Calculated properties

Crystal; System; Functional; Remark; O K-edge absorption onset at a cross section of 0.25 Mb [eV]; Intensity-weighted mean energy of the O K-edge absorption (528–548 eV) [eV]; X-ray absorption peak energy E_p (O K edge, 1st of 3 peaks) [eV]; hν at the 2nd of 3 O K-edge absorption maxima [eV]; O K-edge XANES peak position (peak 3 of 3) [eV]
amorphous InGaZnO4; "O atom (neighbours Zn at 2.04 Å (which has 4 O), In at 2.08 Å (5 O), Zn at 2.09 Å (4 O), In at 2.11 Å (5 O); 2.75 Å from the defect) at an O vacancy (charge 0; the missing O was bonded to 2 In and 1 Zn; nearest metals Zn at 1.7 Å, In at 1.8 Å, In at 2.2 Å, Zn at 2.7 Å and Zn at 3.1 Å), 1 eV broadening, energy scale calibrated to ZnO's measured peak"; r2SCAN with half a core hole; "such values missed their lab check; a learned potential made the glass"; 530.97; 538.69; 532.0; 535.5; 538.1